* AgAl₂PSeS (Cmc2₁): HSE06 magnetic moment 0.00 μ_B/atom
* RbW2O6 (Pmma), (100) surface: r²SCAN (remark: on (100), next to W) H₂ dissociation barrier relative to the adsorbed molecule at the r2SCAN level 0.17 eV, r²SCAN barrier height Eb for dissociative chemisorption of gaseous H₂ 0.09 eV, r²SCAN transition state energy for dissociative chemisorption of H₂ 0.09 eV
* WC-type ZrS (P-6m2): r2SCAN+rVV10 density 5.76 g cm⁻³, crystal binding energy relative to isolated atoms 6.43 eV atom⁻¹, N(EF) 0.07 per eV per atom
* tin tantalum oxide (SnTa₄O₁₁) (P6₃22): a learned potential, on a structure that the potential relaxed and DFT didn't volume of the MLFF-optimized structure without DFT optimization 12.93 Å³/atom, MLFF formation energy E_form of the MLFF-optimised structure without DFT re-optimisation -2.890 eV atom⁻¹, ΔE_MLIP vs. competing phases (MLIP-relaxed, not DFT-relaxed) 19 meV/atom
* Ga₁₆Al₁₅Si₂As₃₁ (R3m): r2SCANh calculated band gap including spin-orbit coupling 0.73 eV, decomposition energy (negative if stable) 33 meV/atom
* hafnium molybdenum telluride (HfMoTe₄) (Pmn2₁): r2SCAN+D4 formation energy -0.54 eV atom⁻¹
* Ca₁₅PoS₁₄ (Immm): HSE06 calculated band gap 2.04 eV
* BeTe (F-43m), (110) surface: HSE06, as a correction to r2SCAN+rVV10 ionisation potential at the HSE06 level 5.66 eV, electron affinity χ calculated with HSE06 2.98 eV